Computed values

formula, symmetry, system, functional, remark, result
ferroelectric orthorhombic HfO₂, -, "Si-Si pair (SiHf–SiHf), charge +1, spin 1/2, about C1 symmetry, nucleus: O with 1 Si at 1.76 Å and 2 Hf at 2.17 to 2.29 Å, 2.23 Å from the atom with the most spin", HSE06, "a lower, rearranged state exists; the electron may be partly the host's own", Np↑ − Np↓ in the atom's PAW sphere 0.191 electrons
Ti2N, P42/mnm, "Fe migration by the vacancy mechanism, on Ti's site, paired with a vacancy of Ti", PBEsol on r2SCAN geometries, not checked against measurements; activation energies built on it missed their lab check, "in-plane migration barrier, (001) plane 2.36 eV; upper limit on the migration energy for diffusion in all three dimensions 2.36 eV; maximum saddle-point energy of the dopant-moving jumps, with the lowest dopant–vacancy pair as zero 2.14 eV"
OH-terminated α-cristobalite SiO₂(101) with 4.9 single Si-OH groups per nm², -, "band of the scissor of OH2 bonded to Mg (one mode per cell) at the reacting site before the step Mg-O-H* + Hf(NMe2)4 → Mg-O-Hf(NMe2)3* + HNMe2 (earlier: MgCp2 binds at O-H and loses Cp as CpH, then H2O replaces the grafted group's Cp with OH, releasing CpH), 1.6 nm² surface cell", PBEsol, "not checked against measurements; other bonds also changed, which the equation doesn't show", IR intensity per cell with the field normal to the surface 9.7 km/mol
single Cu adatom on the Re(0001) surface, -, -, PBEsol, the same calculation in r2SCAN+rVV10 missed its lab check on barriers, hopping barrier along the easiest diffusion direction 0.201 eV
RuO₄(ads) → RuO₃(ads) + O(ads) on Ru(10-15) at a NH precoverage of 8.9 nm⁻², -, supercell area of 1.35 nm², RPBE//rev-vdW-DF2, "the layer rearranges into a higher form than its reference, and a lower one may exist; no saddle, as the path falls straight to the products; further bonds break past the saddle", peak energy of the proposed reaction pathway with respect to the adsorbed reactant 0.51 eV; E_max of the proposed path vs. gas-phase reactant -1.68 eV
Cu, Fm-3m, "free-standing 1.14 nm thick (110) film, 9 atomic layers, with 5.5 O atoms/nm² adsorbed in an ordered layer on the top face, 300 K, current along [001]", r²SCAN, not checked against measurements, ballistic Landauer conductance per unit width at μ − EF = -0.2 eV 9.10 G₀/nm; ballistic Landauer conductance per unit width at μ − EF = -0.1 eV 9.39 G₀/nm; ballistic Landauer conductance per unit width at μ − EF = +0.1 eV 10.1 G₀/nm; ballistic Landauer conductance per unit width at μ − EF = +0.2 eV 10.8 G₀/nm
diamond(111):H with one H bonded to every top-layer C, -, "C atom (in C6H18HfN3; bonded to 3 H and N; one of 6 alike) of the adsorbed product of the step C-H* + Hf(NMe2)4 → C-Hf(NMe2)3* + HNMe2, θ = 1.14 nm⁻²", r2SCAN+rVV10, the product may have lower forms, C-H bond length (min) 1.09 Å; longest C–H bond 1.10 Å; C–N bond length 1.45 Å; height z (z = 0 at the top heavy atom of the adsorbate-free surface) 4.1 Å
Rh(111) with no preadsorbed species, -, "band of the antisymmetric C-H stretch of CH3 bonded to Al (2 modes per cell) at the reacting site before the step Cl* + AlMe2* → AlMe2Cl (earlier: AlMe2Cl monomer dissociates at its bond to Cl), 1.0 nm² surface cell", PBEsol, -, average bond length for the stretching mode 1.103 Å
amorphous In-Ga-Zn oxide (In:Ga:Zn = 4:2:3), -, O atom (of those within 4 Å) whose 1s level changes most at an O vacancy holding one H (charge -1; with two electrons trapped on metals), r²SCAN, such values missed their lab check; a learned potential made the glass; most sites may ionize in a larger cell; some sites include a lasting rearrangement of the glass; most sites are probably less stable than at charge +1, "¹⁷O NMR quadrupolar coupling magnitude abs(C_Q), averaged over 23 sites 3.92 MHz; smallest magnitude of C_Q = e²qQ/h for ¹⁷O among 23 sites 1.79 MHz; max abs(C_Q) of ¹⁷O over 23 sites 5.60 MHz; 1σ variation over 23 sites in the unsigned ¹⁷O NMR quadrupolar coupling C_Q 1.26 MHz; ¹⁷O NQCC magnitude abs(C_Q), averaged over the 3 sites where it is bonded to 2 In, 1 Ga and 1 Zn 2.54 MHz; mean abs(C_Q) of ¹⁷O over 5 sites coordinated by 3 In 4.10 MHz"
bare anatase TiO2(101), -, "Cl atom (bonded to Al) of intact adsorbed AlCl3, coverage 0.86 per nm²", r2SCAN ΔSCF on r2SCAN+rVV10 geometries, not checked against measurements, Cl 2p3/2 core-electron binding energy shift (ΔCEBE) relative to Cl bound to Al in an isolated AlCl₃ molecule -2.20 eV; initial-state contribution to the Cl 2p3/2 core-level shift relative to Cl bonded to Al in gas-phase AlCl₃ -1.10 eV; final-state contribution to the Cl 2p3/2 core-level shift relative to Cl bonded to Al in gas-phase AlCl₃ -1.10 eV
"WF₆ adsorbed on fluorinated wurtzite ZnO(0001), with 5.6 bridging F per nm²", -, "coverage 0.92 per nm², reacted: split into WF5 (on O and Zn) and F (on Zn), 1 W-F bond opened", HSE06-D3//r2SCAN+rVV10, not checked against measurements; the slab has an unscreened polarization field; other products may be lower, E_ads for reactive adsorption from the gas phase (negative if exothermic) -2.00 eV
amorphous In-Ga-O with In:Ga = 1:2, -, "O atom (bonded to 2 In and 1 Ga; to 1 In and 2 Ga without the defect; 3.20 Å from the defect) at an O vacancy holding one H (charge -1; as H on metal; the missing O was bonded to 3 Ga; nearest metals Ga at 1.6 Å, Ga at 2.1 Å, Ga at 2.9 Å, In at 3.1 Å and In at 3.4 Å)", LAK on r2SCAN geometries, "such values missed their lab check; a learned potential made the glass; metals trap two of the electrons, and in HSE06 such forms are almost never as stable as charge +1; includes a lasting rearrangement of the glass; the sign means little, as η is near 1", ¹⁷O NMR quadrupolar coupling parameter C_Q -4.78 MHz
reaction Ni(EtCp)2* + H* → Ni(EtCp)* + EtCpH* on Ni/Si-terminated NiSi(010) (axes b < a < c), -, EtCpH: 1-ethylcyclopentadiene, harmonic transition-state theory on optB88-vdW//rev-vdW-DF2, "the same calculation in rev-vdW-DF2 missed its lab check on barriers; the path may rise further; only an estimate, as no saddle converged", log10 of the forward reaction rate per site in s⁻¹ at unit coverages and 200 °C 0.3; log10 of the forward reaction rate per site in s⁻¹ at unit coverages and 300 °C 2.7; log10 of the forward reaction rate per site in s⁻¹ at unit coverages and 400 °C 4.4; log10 of the backward rate constant in site⁻¹ s⁻¹ at 300 °C and unit coverages -15.8
ordered Hf₀.₅Zr₀.₅O₂, Pc, "vacancy-W pair (VO–WHf), polar orthorhombic phase, Hf and Zr in alternate (001) planes, charge 0, spin 1, on the O site with 2 Hf and 2 Zr at a mean 2.19 Å, about C1 symmetry, nucleus: Zr with 6 O at 2.07 to 2.21 Å, 3.33 Å from the atom with the most spin", DD-PBE0 on HSE06 geometries, not checked against measurements, ⁹¹Zr quadrupole coupling constant CQ -44.3 MHz
"Si(100)-(2×1) slab fully F-capped at the dimers, one F per dimer atom", -, "etch step (*Si)2(*SiF)SiF + HF(g) → (*Si)2SiF2 + *SiHF (HF breaking the Si-Si dimer bond), 1.18 nm² supercell", ωB97M-V//r2SCAN+rVV10, r2SCAN+rVV10 missed its lab check on barriers, barrier height measured from the adsorbed state 1.67 eV
wurtzite Zn0.67Mg0.33O with Se on 2.08% of the anion sites, -, "stress-free, one quasi-random Zn32Mg16O47Se cell, uniform polarization reversal through the layered hexagonal structure", PBEsol, not checked against measurements, "activation barrier for ferroelectric switching 75.0 meV per formula unit; energy offset of the reversed-polarization state from the starting state, without dopant migration 8.2 meV per formula unit; spontaneous polarization Ps (half the switched charge along c) 80.7 μC/cm²"
"Cp abstraction from adsorbed AlH2Cp, giving adsorbed AlH₂ and adsorbed Cp, on Al/Ru-terminated RuAl(110)", -, -, r2SCAN+rVV10//rev-vdW-DF2, "the same calculation in rev-vdW-DF2 missed its lab check; only an estimate, as no saddle converged; the slab's lower magnetic state isn't used; further bonds break past the saddle", apparent activation energy relative to the gas-phase reactant -3.96 eV
monoclinic ZrO₂, -, "F-Cl pair (FO–ClO), charge 0, on the O site with 3 Zr at 2.05 to 2.16 Å, atom: Zr with 5 O at 2.11 to 2.26 Å, 1 F at 2.32 Å and 1 Cl at 2.46 Å, 2.3 Å from the defect", PBEsol ΔSCF on r2SCAN geometries, "such values missed their lab check, which had only other elements; less sure, as charge may have moved towards the hole", binding-energy shift of the Zr 3d photoemission peak from its position in the defect-free material -1.73 eV
"germanium (100)-(2×1) with a single chlorine on each dimer atom, after 4.7 Cl per nm² are replaced by fluorine", -, 1.28 nm² supercell, r2SCAN+rVV10, from a provisional projection, "⟨ICOHP⟩ of F–Ge bonds, added F bound to 1 Ge -7.09 eV; mean fluorine–germanium bond order (ICOBI) for added fluorine bound to 1 Ge 0.70"
the product complex of the gas-phase silylation Sc(Me-amd)3 + SiH4 → Sc(Me-amd)2(SiH3) + HMe-amd, -, "singlet; HMe-amd: N,N'-dimethylacetamidine, Me-amd: N,N'-dimethylacetamidinate", PBE0-D3(BJ)//ωB97X-D3(BJ), not checked against measurements, H − H(separated reactants) at 298 K 50.8 kJ mol⁻¹
the product complex of the gas-phase ligand exchange In(CH3)Cl2 + Al(CH3)3 → In(CH3)2Cl + Al(CH3)2Cl, -, singlet, ωB97X-D3(BJ), -, d(In–Cl) for the bond broken by the reaction 2.57 Å; MBO of the In–Cl bond that breaks in the reaction 0.43; d(Al–C) for the bond broken by the reaction 4.19 Å; MBO of the Al–C bond that breaks in the reaction 0.00; In–C distance (bond formed in the reaction) 2.12 Å; MBO of the In–C bond that forms in the reaction 1.09
bare α-Al₂O₃ surface with (0001) orientation, -, "reaction SiCl3* → SiCl2* + Cl* (further dissociation; following Si2Cl6 → SiCl3* + SiCl3*; the grafted Si is bonded to one O of the surface; SiCl3 = trichlorosilyl), 1.37 nm² supercell", HSE06-D3(BJ)//r2SCAN+rVV10, not checked against measurements, activation barrier relative to the start of the reaction pathway 0.13 eV; reverse activation energy 0.00 eV
zinc-blende InP, F-43m, "Fe on In's site, charge -1, spin 2, about D2d symmetry, nucleus: In with 4 P at 2.56 Å, 8.34 Å from the atom with the most spin, mean of 8 alike", r2SCAN on HSE06 geometries, the isotropic part lacks core polarization; in a test radical the isotropic part was over 25% off the all-electron value, ¹¹⁵In isotropic hyperfine constant 2.26 MHz; ¹¹⁵In dipolar hyperfine coupling T (A∥ = A_iso + 2T) 0.13 MHz
Rh substituting for one Mo atom 2.3 Å beneath the stepped Mo(321) surface, -, -, BEEF-vdW on rescaled rev-vdW-DF2 geometries, the same calculation in rev-vdW-DF2 missed its lab check on pure metals, "reaction energy ΔE for host + Rh(s) → Rh-substituted host + Mo(s) 0.82 eV; E_seg (vs. equivalent site 4.0 Å deep, negative when this site is preferred) 0.35 eV"